First-principles data

cubic MgScAuCu in #216, on the lattice of MgScIrCu / r2SCAN meta-GGA / density of states within about 0.2 eV of the Fermi level: 0.485 states/eV per atom / mean Fermi velocity: 6.604 10⁵ m/s / Drude plasma energy (mean over directions): 6.063 eV / resistivity times mean free path, ρλ (mean over directions): 9.440 10⁻¹⁶ Ω m²
monoclinic ordered PbZn1.5Cd0.5O3 in #5 / HSE06 hybrid DFT / lowest optical phonon at the zone centre (negative if imaginary): -183.1 cm⁻¹